DFT results

YSc5In2N8 (R3m, rhombohedral), uniaxial strain ε = +4.5% along [11-20] | SevenNet-l3i5+D3(BJ) (machine-learned potential) | E_strain: 20.29 meV/atom | uniaxial stress σ (positive in tension): 11.73 GPa
MnFe4Pt2Ni3 (Pm, monoclinic), uniaxial strain ε = +0.5% along [010] | MACE-MPA-0 (machine-learned potential) | E_strain: 0.207 meV/atom | uniaxial stress σ (positive in tension): 1.032 GPa
gallium antimonide (GaSb), uniaxial strain ε = +1% along [110] | PBE | E_strain: 0.568 meV/atom | uniaxial stress σ (positive in tension): 0.704 GPa
Pb2HfSnO6 (P4/m), -1.5% biaxial strain in the (001) plane | PBEsol | E_strain: 5.874 meV/atom | mean in-plane normal stress in the tension-positive convention: -4.528 GPa
GeSi3 (P3m1, trigonal), -2.4% (0001) biaxial strain | CHGNet 0.3.0 (machine-learned potential) | E_strain: 10.07 meV/atom | mean in-plane normal stress in the tension-positive convention: -3.270 GPa
HfGe2Si3N8 (Cm), +1.6% uniaxial strain along [001] | PBEsol | E_strain: 2.883 meV/atom | uniaxial stress σ (positive in tension): 6.019 GPa
WTiAl10 (P312, trigonal), uniaxial strain ε = -1% along [0001] | PET-OMAD-S (machine-learned potential) | E_strain: 0.988 meV/atom | uniaxial stress σ (positive in tension): -2.056 GPa
NaMgAs (P4/nmm, tetragonal), -1.5% (001) biaxial strain | optB86b-vdW | E_strain: 2.859 meV/atom | mean in-plane normal stress in the tension-positive convention: -1.236 GPa
ZnSiSb2 (P3m1, trigonal), +3.6% strain along the [0001] axis, no transverse cell relaxation | SevenNet-0 (machine-learned potential) | E_strain: 9.115 meV/atom | uniaxial stress σ (positive in tension): 2.715 GPa
Ge3Si5 (Cmm2, orthorhombic), uniaxial strain ε = -1.6% along [010] | MACE-MPA-0 (machine-learned potential) | E_strain: 2.079 meV/atom | uniaxial stress σ (positive in tension): -1.946 GPa
Ga6N5P (Cm, monoclinic), uniaxial strain ε = +3% along [010] | MACE-MPA-0 (machine-learned potential) | E_strain: 6.235 meV/atom | uniaxial stress σ (positive in tension): 5.018 GPa
Ga4AlP5 (Imm2, orthorhombic), -0.5% (010) biaxial strain | PET-OMat-S (machine-learned potential) | E_strain: 0.582 meV/atom | mean in-plane normal stress in the tension-positive convention: -0.876 GPa
MgZnO2 (R-3m), -1% uniaxial strain along [0001] | PBEsol | E_strain: 0.880 meV/atom | uniaxial stress σ (positive in tension): -2.731 GPa
SiGe (R-3m), -1% biaxial strain in the (0001) plane | Tersoff (force field) | E_strain: 2.715 meV/atom | mean in-plane normal stress in the tension-positive convention: -2.071 GPa
ZrTi2Zn2Sn2 (Fmmm), -3% biaxial strain in the (010) plane, other dimensions held | PET-OMAD-S (machine-learned potential) | E_strain: 29.26 meV/atom | mean in-plane normal stress in the tension-positive convention: -9.421 GPa
hexagonal cadmium sulfide, +2.4% (0001) biaxial strain | Stillinger-Weber (force field) | E_strain: 11.87 meV/atom | mean in-plane normal stress in the tension-positive convention: 3.090 GPa
Mo7Ag (C2/m), -1% biaxial strain in the (001) plane | EAM (force field) | E_strain: 3.913 meV/atom | mean in-plane normal stress in the tension-positive convention: -3.967 GPa
Pt4Ni2Ge2Si (Amm2, orthorhombic), -3% biaxial strain in (001), no Poisson relaxation | PET-OMat-S (machine-learned potential) | E_strain: 33.18 meV/atom | mean in-plane normal stress in the tension-positive convention: -13.39 GPa
YScGaN3 (P3m1, trigonal), -2% (0001) biaxial strain | PET-OMAD-S (machine-learned potential) | E_strain: 12.81 meV/atom | mean in-plane normal stress in the tension-positive convention: -9.243 GPa
sodium bismuth sulfide (NaBiS2) (R-3m, rhombohedral), +3% strain along the [11-20] axis, no transverse cell relaxation | r²SCAN | E_strain: 6.062 meV/atom | uniaxial stress σ (positive in tension): 2.636 GPa
BaSrCa2Sn2 (Pmn21, orthorhombic), sheared by +5.4% between the [001] and [100] axes | PBEsol | E_strain: 8.176 meV/atom | tangential stress: 1.376 GPa
Li2TaNbO6 (R3, rhombohedral), uniaxial strain ε = -1.5% along [0001] | PBEsol | E_strain: 1.642 meV/atom | uniaxial stress σ (positive in tension): -3.174 GPa
HfSnSe4, two-dimensional (2D) nanosheet, in-plane strain: +0.5%, biaxial | PBEsol | E_strain: 0.423 meV/atom | mean in-plane stress (σ_xx + σ_yy)/2 (negative in compression): 0.388 N/m
TiNbRu2 (P4/mmm, tetragonal), +1% (001) biaxial strain | MACE-MPA-0 (machine-learned potential) | E_strain: 1.305 meV/atom | mean in-plane normal stress in the tension-positive convention: 1.454 GPa
α-cristobalite silica, uniaxial strain ε = -1% along [001] | SevenNet-l3i5 (machine-learned potential) | E_strain: 0.214 meV/atom | uniaxial stress σ (positive in tension): -0.446 GPa
GaAlBi2 (P-4m2, tetragonal), sheared by +1.5% between the [100] and [001] axes | SevenNet-0 (machine-learned potential) | E_strain: 0.289 meV/atom | tangential stress: 0.182 GPa
Ca3Mn2O7 (Cmcm, orthorhombic), uniaxial strain ε = -2.4% along [001] | MACE-MPA-0+D3(BJ) (machine-learned potential) | E_strain: 4.239 meV/atom | uniaxial stress σ (positive in tension): -5.051 GPa
CoAl3 (Pm-3m), +2.4% uniaxial strain along [111], other dimensions held | SevenNet-l3i5 (machine-learned potential) | E_strain: 4.447 meV/atom | uniaxial stress σ (positive in tension): 4.240 GPa
CsLuS2O8 (C2/m, monoclinic), +1% (100) biaxial strain | PBE | E_strain: 0.271 meV/atom | mean in-plane normal stress in the tension-positive convention: 0.515 GPa
Mg2CdZnO4 (P4/mmm, tetragonal), +2% biaxial strain in (110), no Poisson relaxation | PBEsol | E_strain: 9.066 meV/atom | mean in-plane normal stress in the tension-positive convention: 6.851 GPa
Ba2ZrTiO6 (Amm2, orthorhombic), -2% (100) biaxial strain | PBE | E_strain: 8.133 meV/atom | mean in-plane normal stress in the tension-positive convention: -4.801 GPa
In5PAs4 (I-4m2, tetragonal), +3% strain along the [110] axis, no transverse cell relaxation | GFN1-xTB (tight binding) | E_strain: 5.253 meV/atom | uniaxial stress σ (positive in tension): 1.993 GPa